First-principles data

* RbCdRuBr₆ in C2: r2SCAN+rVV10 Ru–Br nearest-neighbor distance 2.50 angstrom, Cd–Br nearest-neighbor distance 2.73 angstrom, Rb–Br nearest-neighbor distance 3.27 angstrom
* Sr₂Pt₄Zn₃Sn in P4̄m2: r²SCAN Pt–Zn nearest-neighbor distance 2.53 angstrom, Pt–Sn nearest-neighbor distance 2.64 angstrom, Sr–Zn nearest-neighbor distance 3.29 angstrom